Simulation summary

| compound | symmetry | system | method | remark | result |
|---|---|---|---|---|---|
| Zn₃BeS₄ | R3m | - | r2SCAN meta-GGA | - | orientationally averaged effective hole mass (harmonic average) 0.457 m₀ |
| HfAl₂BaO₆ | R32 | - | DFT (PBEsol) | - | orientationally averaged effective hole mass (harmonic average) 1.048 m₀ |
| Al2BP3 | P3m1 | on the lattice of Ga2BP3 | DFT-LDA | - | orientationally averaged effective hole mass (harmonic average) 0.345 m₀ |
| In₂Sc₂YN₅ | Immm | - | DFT (PBE) | doubtful | orientationally averaged effective hole mass (harmonic average) 0.479 m₀ |
| LaBa₂AsO₆ | Fm3̄m | - | DFT-LDA | doubtful | orientationally averaged effective hole mass (harmonic average) 1.587 m₀ |
| TiSiO₄ | Cmmm | - | DFT-LDA | - | orientationally averaged effective hole mass (harmonic average) 1.661 m₀ |
| Zn₃Mg₂S₅ | R3m | +3% biaxial strain in (0001), no Poisson relaxation | DFT (PBEsol) | - | orientationally averaged effective hole mass (harmonic average) 0.531 m₀; strain-induced change in total energy 16.75 meV per atom; average in-plane stress (σ_xx + σ_yy)/2 (tensile > 0) 4.252 GPa |
| InLu₃N₄ | I4/mmm | - | optB86b-vdW | - | orientationally averaged effective hole mass (harmonic average) 0.304 m₀ |
| Hf3ZrS8 | P-4m2 | - | DFT (PBE) | - | orientationally averaged effective hole mass (harmonic average) 0.395 m₀ |
| SnCd₃Sc₂O₈ | Cm | +3% uniaxial deformation along [001] | r2SCAN meta-GGA | - | orientationally averaged effective hole mass (harmonic average) 4.056 m₀; strain-induced change in total energy 3.758 meV per atom; applied uniaxial stress (σ > 0 for tension) 3.091 GPa |
| YSc₃B₂N₆ | Cm | - | DFT-LDA | - | orientationally averaged effective hole mass (harmonic average) 1.483 m₀ |
| SnMg₂GeO₆ | R3 | - | r2SCAN+D3(BJ) | - | orientationally averaged effective hole mass (harmonic average) 1.905 m₀ |